First-principles data

crystal  symmetry  theory  result
AlZn2Ti3  P4/mmm  SOGGA  density of states within about 0.2 eV of the Fermi energy 0.982 states/eV per atom
AuMgBa2  Amm2  hybrid DFT (HSE06)  density of states within about 0.2 eV of the Fermi energy 0.617 states/eV per atom; mean Fermi velocity ⟨v_F⟩ 4.063 10⁵ m/s